1. tetragonal Mg2HfTiO6 (space group P4/mmm, No. 123): PBEsol (remark: without LO-TO splitting) ω_max(Γ) 879 1/cm
2. In2AlSbAs2 (space group I-4m2), -2% biaxial strain in the (001) plane: PBE (remark: without LO-TO splitting) ω_max(Γ) 327 1/cm